Computed values

Compound; Symmetry; System; Functional; Mean outward displacement of first-shell atoms from the defect site [Å]; Greatest distance moved by any host atom [Å]
B2 MgAu; -; neutral missing gold atom (V_Au), 32-atom cell; r2SCAN; -0.026; 0.026
Nb1 S4 Se4 W3; Pm; neutral missing selenium atom (V_Se) (site 1 of 4), 24-atom cell; PBE+D3(BJ); -0.068; 0.104
Mo1 Nb1 Se4; P-6m2; neutral missing molybdenum atom (V_Mo), 24-atom cell; PBE+D3(BJ); -0.067; 0.077
Si5 Sn3; Cmm2; neutral missing silicon atom (V_Si) (site 3 of 3), 32-atom cell; r2SCAN; -0.176; 0.461
CdZnSnO4; Imma; neutral Sn-on-Zn antisite, 28-atom cell; PBEsol; 0.137; 0.153
TaNbVN3; P3m1; neutral V-on-Ta antisite, 24-atom cell; LDA; -0.035; 0.037
GeSi2N4; Pm; neutral N vacancy (site 1 of 8), 28-atom cell; PBEsol; -0.097; 0.385
Ge3 Mo2 Si5 W2; Pm; neutral missing molybdenum atom (V_Mo) (next to 5 Ge and 5 Si), 24-atom cell; r2SCAN; -0.050; 0.108